Calculated properties

* spinel nickel orthogermanate: AM05 largest spin moment on one atom 1.529 μB [observed: ordered moment = 2.2 μB (spinel, for Ni, neutron diffraction)]
* Ni3Si4 in P-1, neutral Ni vacancy (8-fold site), 35-atom cell: r²SCAN density of states within about 0.4 eV of the Fermi level 0.310 states/eV per atom
* Pd₅In₆ in #12, neutral V_In center (13-fold site), 33-atom cell: r²SCAN density of states within about 0.4 eV of the Fermi level 0.354 states/eV per atom
* In₅Al₂PAs₆ in #44, neutral Hᵢ center, 28-atom cell: r²SCAN+rVV10 (remark: doubtful: the moment doesn't fit the electron count, so bands are partly filled on this k-mesh) calculated widest gap near the Fermi level 0.599 eV, calculated gap between filled and empty levels 0.000 eV
* Ag₂TeS in #36, (100) surface, 11.1 Å film: SG4 electron affinity 4.3 eV
* La₃Rh₂CuIn₃ in #189, (101̄0) surface, 13.0 Å film: HSE06 (remark: doubtful: it includes the strain energy of another functional's geometry) surface energy 1.0 J/m2
* HfSe₂I₂ in #2: GLLB-SC electron effective mass 1.57 m_e
* VNbCSn in #187, (112̄0) surface, 4.7 Å film: HSE06 density of states within about 0.2 eV of the Fermi level 0.319 states/eV per atom
* Ag7Al in Fm-3m, neutral Al interstitial, 32-atom cell, Al-rich: HSE06 (remark: doubtful: it includes the strain energy of another functional's geometry) formation energy 1.9 eV
* SiBiTe₃ in #148: r²SCAN+D3(BJ) volume 34 Å³/atom
* BaPb₃SeS₃ in #139: r²SCAN hole mass (harmonic mean over directions) 0.176 m_e
* magnesium germanium diarsenide (MgGeAs₂) in #122, Cu_Mg center, 1 in 8: BLYP+D3 (remark: doubtful: it includes the strain energy of another functional's geometry) substitution energy 2.3 eV
* Zr₂Ti₂C₃ in #12, (001) surface, 15.8 Å film: r²SCAN density of states within about 0.2 eV of the Fermi level 0.573 states/eV per atom
* Ti₃MnPd₄ in #123: HSE06 density of states within about 0.2 eV of the Fermi level 0.403 states/eV per atom
* Ti₅RhPd₄ in #123, substitutional vanadium on the Ti site (site 1 of 3), 1 in 20: MACE-MPA-0 (machine-learned potential) substitution energy 0.7 eV
* HgPb₃Te₄ in #221: PBEsol (remark: doubtful) density of states within about 0.4 eV of the Fermi level 0.407 states/eV per atom
* La₂AsSe in #59, Ge_As center, 1 in 8: r²SCAN+D3(BJ) (remark: doubtful: it includes the strain energy of another functional's geometry) substitution energy 1.6 eV
* In₂SiS in #115: LDA shear modulus (Hill average) 25.39 GPa, Young's modulus (Hill average) 66.28 GPa, elastic constant C11 102.6 GPa, elastic constant C12 32.15 GPa, elastic constant C13 45.64 GPa, elastic constant C33 65.00 GPa
* GaAlNP in Pmc21, S substituting for N, 1 in 8: HSE06 (remark: doubtful: it includes the strain energy of another functional's geometry) substitution energy 0.5 eV
* Ti2NbRh3 in P4/mmm: r²SCAN+SOC density of states within about 0.2 eV of the Fermi level 0.902 states/eV per atom
* Mn₃NiSe₆ in #148: PBEsol volume 18 Å³/atom
* MgLa₃Ce₃Sn in #115: MS0 calculated band gap 0.0 eV
* Cd₄ZnSe₂S₂Te in #5: r²SCAN density 5.264 g/cm³, mean distance to the nearest neighbour 2.563 Å, lattice constant a 6.023 Å, lattice constant b 30.09 Å, lattice constant c 6.021 Å, β of the conventional cell 90.32 °
* ScNiAl₄ in #11, (110) surface, 3.8 Å film: PBEsol work function 4.2 eV
* Zr₄CuSe₄S₄ in #216, (001) surface, 5.2 Å film: r²SCAN+SOC (remark: doubtful: it includes the strain energy of another functional's geometry) surface energy 0.5 J/m2
* BaPdIn in #189, (101̄0) surface, 6.7 Å film: HISS calculated band gap 0.0 eV
* Mn₃Pt₁₂Ga in #123, Ir_Pt center (site 3 of 5), 8.33% Ir: rMS-RPBEl density of states within about 0.4 eV of the Fermi level 0.676 states/eV per atom, spin polarisation near the Fermi level 25.46 %, net spin moment of the cell 12.41 μB, largest spin moment on one atom 3.908 μB
* Au₂ZnAt₄ in #111, Mg_Au center, 1 in 8: PBEsol substitution energy -1.1 eV
* Sc₃MnAl₃Si₂ in #157, neutral V_Sc center, 27-atom cell: HSE06 (remark: not the ground state) density of states within about 0.4 eV of the Fermi level 0.335 states/eV per atom, spin polarisation near the Fermi level -18.20 %, largest spin moment on one atom 3.683 μB
* AuCoS₂ in #166, (101̄0) surface, 5.7 Å film: LDA+U (remark: doubtful: it includes the strain energy of another functional's geometry) surface energy 1.2 J/m2
* Y₆Cu₆InGe₂ in #12: PBEsol density of states within about 0.4 eV of the Fermi level 0.644 states/eV per atom, energy of mixing from Y2Cu2Ge and Y2Cu2In in the Cmmm structure 3.307 meV/atom
* Pb₈Se₅Te₃ in #12, S_Te center (site 1 of 2), 1 in 9: r²SCAN calculated widest gap near the Fermi level 0.806 eV, calculated gap between filled and empty levels 0.806 eV